| formula | symmetry | case | functional | remark | result |
|---|---|---|---|---|---|
| CuInSeS | Cc | - | DFT-HSE06 | - | magnetic moment 0.00 μB/atom |
| beta-Bi₂O₃ (101) surface | - | - | DFT-r2SCAN | - | surface energy 0.37 J/m2 |
| NbPtSi (112) surface | Pnma | - | DFT-r2SCAN | on (112), O next to Nb, H to Pt | barrier to splitting adsorbed H2O in r2SCAN 0.48 eV; transition-state energy for splitting H2O in r2SCAN -0.524 eV |
| Ag₂HgSiTeSe₃ | P1 | - | r2SCAN+rVV10 | - | density 6.46 g/cm³; energy above competing phases 41 meV/atom; cohesive energy 3.06 eV/atom |
| MgNiO₂ | I4₁/amd | - | r2SCAN+U | - | bulk modulus 189 GPa |
| Y₂InN | Cmcm | - | DFT-r2SCAN | - | volume 20.5 Å³/atom |
| Sr7Mn4O13 | P21/c | - | DFT-HSE06 | - | computed band gap 3.63 eV |
| Cu₁₆Zn₇MnSn₈S₃₂ | I4̄ | - | DFT-HSE06 | - | computed band gap 1.28 eV |
| chalcopyrite AgGaTe₂ | - | neutral vacant Ag site, Ag-rich | r2SCAN+rVV10 | - | formation energy 0.35 eV |
| Pu2Ir3Ga | R-3m | - | DFT-r2SCAN | - | root-mean-square Fermi velocity 2.23 10⁵ m/s; plasma frequency along a 2.94 eV; plasma frequency along b 2.94 eV; plasma frequency along c 3.37 eV |
| CeTeO₅ | C2/c | - | DFT-r2SCAN | - | computed least direct gap 1.62 eV |
| Cd₂ZnSe₃ | Imm2 | - | a fit to the RPA's screening (on r2SCAN's bands) | - | inverse range of the screening 1.19 Å⁻¹ |
| Ta₂VS₆ | Cm | - | DFT-HSE06 | - | computed band gap 1.05 eV |
| MnTaO₄ | P2/c | ion: O, by: vacancy, directions: 1 | a search for hops corrected in HSE06 (with a learned potential, which alone relaxed some or all structures) | here with no correction for the supercell's size | migration barrier for O by vacancies along the easiest path, by HSE06 1.10 eV |
| SnSe₅ | C2/m | interstitial Se | the study of a defect (r2SCAN+rVV10, against HSE06's band edges) | - | defect's formation energy in mid-gap, under the growth that favours it 0.25 eV; interstitial's formation energy in mid-gap, from its element 0.25 eV |
| SrPr₇Nb₈O₃₂ | C2 | - | DFT-r2SCAN | - | density 5.86 g/cm³; energy above competing phases 29 meV/atom; states at Fermi level 0.31 per eV per atom |
| ScSeS | P1̄ | - | r2SCAN+rVV10 | - | bulk modulus 60 GPa |
| CoGa₂ | P4/mmm | - | DFT-r2SCAN | - | computed band gap 0.00 eV |
| YGa₆ (201) surface | P4/nbm | - | RPBE | on (201), C nearest to Ga, O to Ga and Y | energy of CO2's fragments side by side in RPBE 0.21 eV |
| Ti5NbMn4 | P4/mmm | no spin | DFT-r2SCAN | - | density 6.57 g/cm³; cohesive energy 4.31 eV/atom; states at Fermi level 0.972 per eV per atom |
| Ba5Ta4O15 | P-3m1 | - | DFT (LDA) | - | formation energy -3.39 eV/atom |
| Ag₂BeGeSe₄ | I4̄ | - | r2SCAN+rVV10 | - | magnetic moment 0.00 μB/atom |
| Pd₄B (100) surface | C2/c | - | RPBE | - | work function 4.71 eV |
| rocksaline MgMoN₂ | - | neutral vacant Mg site, Mg-rich | DFT-r2SCAN | - | formation energy 2.23 eV |
| CdPdO₂ | Pmna | - | DFT-r2SCAN | - | bulk modulus 141 GPa |
| Zn15Be16SnSe32 | I-4 | - | B3LYP | - | magnetic moment 0.00 μB/atom |
| NdNi₄Si | Cmmm | B interstitial | DFT-r2SCAN | 4f moments left out | binding energy of one added B atom -0.96 eV; volume that one added B atom takes up 12.2 Å³; change of the cell's net moment with one B atom added 0.00 μB |
| Li2BaSnS4 | I-42m | - | DFT-r2SCAN | - | electronic permittivity by r2SCAN 4.62 |
| olivine Er₂ZnS₄ | - | substitutional Si on the S site | r2SCAN, against HSE06's band edges | 4f levels left out | defect's donor level, below the conduction-band bottom 1.65 eV; defect's acceptor level, above the valence-band top 2.23 eV |
| SrMn2F6 | P-31m | (10-11) surface | r2SCAN+U | - | ionization potential 5.71 eV |
| Mn₆CuGeN₂ (001) surface | P4/mmm | slab: large | DFT-r2SCAN | - | adsorption energy of H by r2SCAN -0.34 eV; adsorption energy of N by r2SCAN -1.40 eV; adsorption energy of H less that of N by r2SCAN 1.07 eV |
| Fe2P-type Pd₂Ge | - | H interstitial | DFT-r2SCAN | - | binding energy of one added H atom -0.55 eV; volume that one added H atom takes up 3.8 Å³; change of the cell's net moment with one H atom added 0.00 μB |